- chd* → cyclo[CH2CHCHCHCHCH]* + H* on the (110) facet of Mo precovered with 2.9 (CH3)3CN per square nanometre, 1.75 nm² cell, chd: 1,3-cyclohexadiene: rev-vdW-DF2 (remark: this method missed its lab check on clean surfaces' barriers; any barrier to entering the layer is left out) transition-state energy referenced to the vapor-phase reactant -1.09 eV
- ZrSi2 (zirconium disilicide) (Cmcm), yttrium on the zirconium site, rich limits from the elemental reference phases or the onset of spontaneous vacancy formation, neglecting secondary compound phases: RPBE on r2SCAN geometries (remark: not checked against measurements) dissolution energy of Y from bulk Y (Zr-rich) 0.26 eV, dissolution energy of Y from bulk Y (Si-rich) -1.40 eV
- MoSi2(110)/wz-ZnO(0001)/MoSi2(110) stack in short circuit, 8 cation planes thick, tetragonal MoSi2 strained to fit the film, abrupt single-domain model, at the interface that the polarization points away from: r2SCAN+rVV10 (remark: not checked against measurements; the electrode is strained by up to 5.6%) areal density of Zn(film)–Mo(electrode) contacts 3.2 per nm², minimum d(Zn–Mo) across the interface (film Zn, electrode Mo) 3.11 angstrom, mean contact distance between the film's zinc and the electrode's molybdenum atoms 3.17 angstrom
- bare InP(110), etch step (*F)(*P)(*PF)2InF2 → the surface without it + InF3(g) (InF3 leaving; once the site has reacted with 3 F2), 1.47 nm² cell: rev-vdW-DF2//r2SCAN+rVV10 (remark: not checked against measurements; it's only for a move to another site; other bonds change too) energy of reaction to the adsorbed products, desorption energy not included 0.30 eV
- reaction Ir(EtCp)(chd)* + O* → Ir(cyclo[CH2CHCHCHCHCH])(EtCp)* + OH* on Ir(211) precovered with 7.7 O per nm², 1.82 nm² cell, chd: 1,3-cyclohexadiene: harmonic transition-state theory on optB88-vdW//rev-vdW-DF2 (remark: the same calculation in rev-vdW-DF2 missed its lab check on clean surfaces' barriers; an adsorbate's ring lies on the surface, and has nearly left its metal; may be too fast, as any rise to the separated fragments isn't counted) log₁₀(k_1/s⁻¹), forward step, per site with θ = 1 for each adsorbed reactant, T = 200 °C 2.0, log₁₀(k_1/s⁻¹), forward step, per site with θ = 1 for each adsorbed reactant, T = 300 °C 4.0, log₁₀(k_1/s⁻¹), forward step, per site with θ = 1 for each adsorbed reactant, T = 400 °C 5.3
- α-cristobalite SiO2(101) with an F coverage of 4.9 nm⁻², ligand transfer F* + Al(C2H5)3 → C2H5* + AlF(C2H5)2, which hands C2H5 to a top Si atom (originally bonded to 3 O and 1 F), surface area of 1.63 nm² per cell: RPBE//r2SCAN+rVV10 (remark: r2SCAN+rVV10 missed its lab check on barriers; a higher saddle may lie on the way) activation energy from the adsorbed state 1.20 eV, transition-state energy vs. reactants at infinite separation 1.57 eV, reverse activation energy from the adsorbed products 1.75 eV, maximum energy climb along the path through desorption, from any state to a later one 1.57 eV
- non-crystalline In–Ga–Zn oxide with [In]:[Ga]:[Zn] = 2:1:3, Zn atom (neighbours O at 1.91, 1.92 and 2.09 Å; H at 1.67 Å; nearest metal Zn at 2.69 Å; 1.67 Å from the defect) at interstitial H (charge -1; as H on metal; nearest metals Zn at 1.7 Å, Zn at 1.7 Å, Zn at 2.5 Å, Zn at 2.7 Å and In at 3.0 Å): r2SCAN ΔSCF (remark: not checked against measurements; a learned potential made the glass; usually not the lowest form at this charge; includes a lasting rearrangement of the glass; without the cell's charged background, about 0.2 eV higher per unit of positive charge) zinc 2p core-level binding energy minus its mean value in the film without defects 0.24 eV
- IM2 in H3PO4-assisted H2O cleavage of the Si–N bond of the SiCN model cluster Si(NH2)3–NHSi(CH3)3 in water, 3 further explicit waters, etchant at 1 mol/L, associative path; at this point: adduct: ωB97M-V/SMD//B3LYP-D4 Wiberg bond order (WBO) of the silicon–nitrogen bond to the leaving group 0.45, leaving-nitrogen IAO charge -0.91 e
- VN (vanadium nitride) (P-6m2), gold on the nitrogen site, rich limits from the elemental reference phases or the onset of spontaneous vacancy formation, neglecting secondary compound phases: optB86b-vdW on r2SCAN geometries (remark: not checked against measurements) dissolution energy of Au from bulk Au (V-rich) 8.88 eV, dissolution energy of Au from bulk Au (N-rich) 11.61 eV
- InN (space group P63mc) doped with 2.0×10²¹ cm⁻³ Se (6.25% of the N sublattice), regularly spaced neutral dopants, constrained to the pristine r2SCAN cell, no SO coupling: r2SCAN meta-GGA (remark: not checked against measurements) Fermi velocity relative to that of the undoped band, corrected for supercell zone folding 0.99, fraction of spectral weight remaining in the unfolded band at the Fermi surface (FS) 89 %, relative Se weight in the band's Fermi-surface states 1.5 %, projected weight of the undoped band on the atom to be replaced, at the Fermi surface 3.7 %
- non-crystalline In–Ga–Zn oxide with [In]:[Ga]:[Zn] = 1:4:1, Zn atom (with a share of the trapped electrons; neighbours O at 2.02, 2.04 and 2.04 Å; nearest metal In at 2.57 Å; 2.3 Å from the defect) at interstitial H (charge -1; as a hydroxyl; nearest metals Zn at 2.3 Å, Ga at 2.3 Å, In at 2.5 Å, Ga at 2.8 Å and Ga at 3.0 Å): LAK on r2SCAN geometries (remark: such values missed their lab check; a learned potential made the glass; metals trap two of the electrons, and in HSE06 such forms are almost never as stable as charge +1) QCC C_Q for Zn-67 -11.0 MHz, asymmetry parameter of the nuclear quadrupole interaction 0.39
- Co (P63/mmc), free-standing 1.19 nm thick (0001) film, 6 atomic layers, with 9.6 Cl atoms/nm² adsorbed in an ordered layer on the top face: RPBE on rescaled PBEsol geometries density of states at the Fermi energy per conductor atom 0.842 states/(eV atom)
- AlN (aluminum nitride) (P63mc), substitutional Cr on the Al site at a pure-edge threading dislocation (b = a), Burgers vector 1/3⟨11-20⟩, line along [0001], glide plane (1-100), core structure: 4 ring, one defect per 10.0 Å of line: r2SCAN meta-GGA (remark: this method missed its lab check in Si; the clean core has a lower form, which was corrected for) defect–dislocation binding energy for q = 0, positive for attraction 2.03 eV, defect–dislocation binding energy for q = +1, positive for attraction 0.77 eV, defect–dislocation binding energy for q = -1, positive for attraction 2.56 eV
- α-Al2O3 (R-3c), Ge on Al's site next to Zr on Al's site, in its lowest form at each charge: DD-r2SCAN (remark: not checked against measurements) (-/2-) level relative to the valence band maximum 8.21 eV, pressure coefficient of the (-1/-2) transition level relative to the valence band maximum 30 meV/GPa, pressure coefficient of the (-1/-2) transition level relative to the conduction band, as depth below the CBM 21 meV/GPa
- 4H-silicon carbide, cadmium on the silicon site, 4H polytype, -2 charge state at the silicon h site: r2SCAN + T-matrix (remark: not checked against measurements; the defect's scattering is probably a little low; a charged defect's resonance can depend on the cell's size) ν_res, lowest resonant scattering frequency of phonons, sharp or broad, from phase shifts 4.1 THz
- ZrO2 (amorphous), reaction Zr-O + HBr → Zr-Br + H-O of one molecule with one Zr-O bond, precursor complex for attack at the Zr of one ZrO7 unit, on a typical 2.18 Å bond whose leaving O is shared by 3 Zr at 102° and 103° to it: r2SCAN+rVV10 (remark: a learned potential made the glass; other bonds change too) internuclear distance r between the attacked zirconium and the leaving oxygen 2.11 angstrom, r(Zr_attacked–Br_molecule) 3.02 angstrom, internuclear distance r from the transferred H to the Br of the attacking molecule 1.46 angstrom, d(O_leaving–H_transferred) 2.43 angstrom
- H3PO4-induced splitting of Si(OH)2F-OSiH3 (SiO2 model cluster) at its Si–O bond with H3O⁺ as co-reactant under aqueous conditions, associative reaction path, 1 M etchant as a preformed complex, 3 added explicit waters: ωB97M-V/SMD//B3LYP-D4 (remark: this method missed its lab check; the change with temperature is unreliable) Gibbs free energy barrier at 80 °C (largest rise from the reactants or any preceding minimum) 86.2 kJ mol⁻¹, log10 k (Eyring, per bond, k in s⁻¹, 80 °C, 1 M preassociated etchant) 0.1, Gibbs free energy barrier at 160 °C (largest rise from the reactants or any preceding minimum) 104.8 kJ mol⁻¹, log10 k (Eyring, per bond, k in s⁻¹, 160 °C, 1 M preassociated etchant) 0.3
- thermal ALD of CuAl on Al/Cu-terminated η2-CuAl(001) (axes b < c < a) from Cu(hfac)2, then Al(C2H5)3, doses: 10 Pa for 2 s then 100 Pa for 10 s, with 5 s purges, hfac: hexafluoroacetylacetonate: a mean-field microkinetic model on rev-vdW-DF2 (worse than guessing on published processes) (remark: this model missed its lab check; the precursor already loosens a ligand as it lands; the model has no sink for the precursor's carbon, so any that stays limits growth; saturation is unsure, as dense layers rebuild the surface; no growth of CuAl, with solid Al2O3 favoured; that may be false, as this functional puts deposition too far uphill) net growth per cycle (GPC) of Al at 100 °C 0.00 atoms/nm², net growth per cycle (GPC) of Cu at 100 °C 0.00 atoms/nm²
- Pd monomer on Cu(110): transition-state theory on r2SCAN+rVV10 (remark: this method missed its lab check on barriers) surface-diffusion hop rate per path, second-lowest-barrier direction, 25 °C 2.9e-16 s⁻¹, surface-diffusion hop rate per path, second-lowest-barrier direction, 100 °C 1.2e-10 s⁻¹, surface-diffusion hop rate per path, second-lowest-barrier direction, 250 °C 0.00032 s⁻¹, surface-diffusion hop rate per path, second-lowest-barrier direction, 400 °C 1.1 s⁻¹
- gaseous Ta(SiH3)Cl4, name: tetrachloro(silyl)tantalum: CCSD(T)//ωB97X-D3(BJ) (remark: not checked against measurements) VIE 9.58 eV, ionization energy (adiabatic, cation rearranged) 8.03 eV, vertical electron affinity 1.92 eV, adiabatic electron affinity 2.40 eV, anion VDE 2.78 eV
- H/Ge(111) at a coverage of one H on every top-layer Ge atom, etch step (*Ge)SiH(OH)2 + HF(g) → *GeH + SiHF(OH)2(g) (HF breaking the last Si-Ge back bond), simulation cell of 1.25 nm²: HSE06-D3(BJ)//r2SCAN+rVV10 (remark: its k-points omit Γ, so the gap may be too wide) vacuum-referenced energy of the slab's lowest unoccupied state after reaction and desorption of any volatile product -3.06 eV
- amorphous SrTiO3, reaction Ti-O + H2 → Ti-H + H-O of one molecule with one Ti-O bond, at one 1.79 Å bond picked for a low transition state, with the attacked Ti bonded to 5 O, and the leaving O to 1 Ti and 3 Sr at angles of 108°, 119° and 131° to the bond: PBE0-D3(BJ) on r2SCAN+rVV10 geometries (remark: the same calculation in r2SCAN+rVV10 missed its lab check on reaction energies; a learned potential made the glass; other bonds change too; the search is unsure in glasses with a metal; reducing the cations instead may be far more favourable; the attacked bond doesn't fully break) energy of the product minus that of the free molecule plus the empty glass 0.11 eV
- inward diffusion of B at the Al-terminated RuAl(100) surface, 1.4 B atoms/nm², from its most stable site on the surface to that up to 2.15 Å deep: RPBE on rescaled rev-vdW-DF2 geometries (remark: not checked against measurements; not the effective barrier, as the route passes a lower minimum that would trap the atom) transition-state energy relative to the initial state, excluding zero-point energy 0.65 eV
- otherwise clean Si0.5Ge0.5(001)(2×1) of an unrelaxed epilayer lattice-locked to silicon, −2.0% biaxial strain, reaction SiH2Cl* → SiH2* + Cl* (decomposition of an adsorbed fragment; the group's Cl moves to a surface Si atom that is three or more bonds from its site, and its Si atom bonds to a surface Si atom that is two bonds from its site) at the two atoms of one dimer (Si-SiH2Cl and Si-Cl), A = 2.36 nm² per surface cell: r2SCAN+rVV10 (remark: a state with two lone dangling bonds may have a lower, spin-polarized form; one random arrangement of the alloy; the reference surface relaxed to a lower form) difference in zero-point energy between products and reactants (products minus reactants) 0.00 eV